With HSE06, we obtain for missing O atom near the interface of amorphous HfO₂ with amorphous InGaZn₄O₇ (4.0 Å from interface 2 in a-InGaZn₄O₇, coordinated by 1 Ga and 2 Zn) (remark: one site in one model; shallow levels aren't counted; includes a wider rearrangement of the stack; a lower structure may be missing) a charge state stable throughout the band gap of amorphous InGaZn₄O₇ of 2 e. Calculations on La on Ga's site in ZnInGaO4 (space group R3m) (with the pure elements as reservoirs) with r2SCAN with HSE06 band edges (remark: not converged with the cell's size; not checked against measurements) yield an E_form (EF at midgap) of -1.83 eV and a thermodynamically stable charge state at EF = E_VBM + Eg/2 of 0.00 e. With harmonic transition-state theory on optB88-vdW//rev-vdW-DF2, we obtain for surface decomposition of CO₂* to CO* + O* on the Si termination of tetragonal-phase WSi₂(112) (remark: the same calculation in rev-vdW-DF2 missed its lab check on barriers) a log10 kf(200 °C) in s⁻¹ of 7.8, a log10 kf(300 °C) in s⁻¹ of 8.9, a log10 kf(400 °C) in s⁻¹ of 9.7 and a log10 of the fraction of gas-phase collisions with the surface that lead to reaction at 300 °C of -0.1. With rev-vdW-DF2, we obtain for near-surface F out-diffusion in Cu(111) (from the preferred subsurface site in the top 2.15 Å to the preferred adsorption site, at 2.0 F atoms per nm²) (remark: not checked against measurements) an overall classical barrier height (ZPE excluded) of 0.01 eV, a ZPE(TS) − ZPE(IS) of -0.02 eV and an attempt frequency at 300 °C of 7.1e+12 s⁻¹. With harmonic transition-state theory on r2SCAN+rVV10//rev-vdW-DF2, we obtain for the reaction MoH2Cp2* → MoHCp2* + H* on Si-terminated tetragonal MoSi2(112) precovered with 15.7 Si per nm² (1.65 nm² cell) (remark: the same calculation in rev-vdW-DF2 missed its lab check on clean surfaces' barriers; the surface itself rearranges; the layer rearranges into a lower form than its reference; an adsorbed state may be short-lived; the barrier may be far too high, as the path may not begin at the reactant's lowest pose; the search may have missed a lower arrangement of the layer; the layer is metastable; may be too fast, as any rise to the separated fragments isn't counted) a log10 kf(200 °C) in s⁻¹ of 0.0, a log10 kf(300 °C) in s⁻¹ of 2.2 and a log10 kf(400 °C) in s⁻¹ of 3.8. With scalar-relativistic PBE0, we obtain for an isolated pair of neutral Ru and Cs atoms (lowest electronic state found, head-on collision, by centre-of-mass energy) (remark: not checked against measurements) a turning-point distance for a collision energy of 1 eV of 2.025 Å, a turning-point distance for a collision energy of 3 eV of 1.903 Å, a turning-point distance for a collision energy of 10 eV of 1.714 Å, a turning-point distance for a collision energy of 30 eV of 1.496 Å, a turning-point distance for a collision energy of 100 eV of 1.226 Å and a turning-point distance for a collision energy of 300 eV of 0.978 Å. Calculations on W (tungsten) (space group Im-3m) (biaxial tension, εxx = εyy, σzz = 0, z ⊥ (110)) with r2SCAN yield an interatomic distance of the W-W neighbours stretched most by the load at 0% biaxial strain of 2.743 Å, an interatomic distance of the W-W neighbours stretched most by the load at 0.8% biaxial strain of 2.765 Å, an interatomic distance of the W-W neighbours stretched most by the load at 2% biaxial strain of 2.797 Å, an interatomic distance of the W-W neighbours stretched most by the load at 4% biaxial strain of 2.852 Å, an interatomic distance of the W-W neighbours stretched most by the load at 6% biaxial strain of 2.907 Å and an interatomic distance of the W-W neighbours stretched most by the load at 8% biaxial strain of 2.962 Å. Calculations on the second transition state of NH₃-aided water attack on the silicon nitride model cluster Si(OH)₃-NH₂ in aqueous solution (Si–N cleavage pathway) (3 further explicit waters, etchant at 1 mol/L, associative path; at this point: H transfer) with ωB97M-V/SMD//B3LYP-D4 yield a Si-N Wiberg bond order (bond to the leaving group) of 0.38, an IAO partial charge of the central Si of 1.83 e and an IAO charge on the leaving N of -0.76 e. With RPBE-D3(0) on r2SCAN+rVV10 geometries, we obtain for an isolated C atom on unsupported monolayer WS₂ (1H phase) with one upper-surface S vacancy (remark: r2SCAN+rVV10 missed the one such barrier measured; bonds of the sheet break open; partly strain, at r2SCAN+rVV10's lattice constant) an energy at the permeation saddle point (free-atom limit taken as zero) of -1.85 eV. Calculations on the gas-phase reaction BiCl2(NEtMe) → BiCl2 + NEtMe with a collision-limit estimate on ωB97M-V//PBE0-D3(BJ) (remark: not checked against measurements) yield a log10 of an upper bound on the high-pressure rate constant in s⁻¹ at 200 °C of -0.3, a log10 of an upper bound on the high-pressure rate constant in s⁻¹ at 300 °C of 3.2 and a log10 of an upper bound on the high-pressure rate constant in s⁻¹ at 400 °C of 5.6. With r2SCAN+rVV10, we obtain for the reaction Al* + 3 F* + 2 Zn(C2H5)2(g) → Al vacancy + AlF(C2H5)2(g) + 2 ZnF(C2H5)(g) at a top Al atom (originally bonded to 4 F and 2 O) on a-AlOF (reconstructed surface, 1.39 nm² cell) (remark: this method missed its lab check on which materials etch; one site of one small amorphous model) an overall reaction energy per atom removed of 6.96 eV. With HSE06 ΔSCF on r2SCAN+rVV10 geometries, we obtain for an O atom (in C2H7HfO3; bonded to H and Hf) of the adsorbed product of the step O-Hf(OMe)3* + H2O → O-Hf(OH)(OMe)2* + MeOH (earlier: Hf(OMe)4 monomer binds at O-H and loses OMe as MeOH) on hydroxylated monoclinic HfO₂(-111) surface (2.3 terminal OH/nm², 2.3 bridging OH/nm²) (adsorbate coverage of 0.76 per nm²) (remark: not checked against measurements; the product may have lower forms) an O 1s XPS peak shift in binding energy, referenced to O with 2 bonded H neighbours in H₂O vapour of -2.90 eV. With LDA, we obtain for wz-AlN:B,Gd with 4.17% B and 4.17% Gd as percentages of all cation sites (σ = 0, monodomain, single SQS configuration, Al₄₄B₂Gd₂N₄₈) (remark: not checked against measurements) a piezoelectric stress coefficient e33 of 1.65 C/m2, a piezoelectric stress coefficient e31 of -0.63 C/m2, a piezoelectric stress coefficient e15 of -0.39 C/m2 and a thin-film piezoelectric stress constant e31,f (clamped) of -1.19 C/m2. Calculations on CHCHCHCHC/γ-TiAl(110) (Al-terminated) with rev-vdW-DF2 (remark: this method missed its lab check) yield an energy of formation from CH₄(g) and H₂(g) of 4.76 eV. Calculations on an isolated neutral Cl–Bi atom pair (lowest electronic state obtained, classical binary collision, repulsive part of the potential only, energy in the centre-of-mass frame) with scalar-relativistic r2SCAN (remark: not checked against measurements) yield a cross section for momentum transfer at an energy of 100 eV of 4.84 Å², a cross section for momentum transfer at an energy of 300 eV of 2.93 Å², a cross section for momentum transfer at an energy of 1000 eV of 1.55 Å² and a cross section for momentum transfer at an energy of 3000 eV of 0.787 Å². With scalar-relativistic PBE0, we obtain for an isolated neutral Si–Cu atom pair (pair energy minus the sum of the isolated-atom energies, lowest state found) (remark: not checked against measurements) an interatomic potential energy U(r) at r = 0.2 Å of 7741.7 eV, an interatomic potential energy U(r) at r = 0.25 Å of 4886.2 eV, an interatomic potential energy U(r) at r = 0.3 Å of 3189.7 eV, an interatomic potential energy U(r) at r = 0.35 Å of 2160.3 eV, an interatomic potential energy U(r) at r = 0.4 Å of 1502.0 eV and an interatomic potential energy U(r) at r = 0.45 Å of 1073.2 eV.